DFT results

Compound  Symmetry  System  Theory  Remark  Highest phonon wavenumber at q = 0 (without LO–TO splitting) [cm^-1]
rhombohedral IrCo3Si4  R3  +2% uniaxial strain along [0001]  SevenNet-0 (machine-learned potential)  without LO-TO splitting  384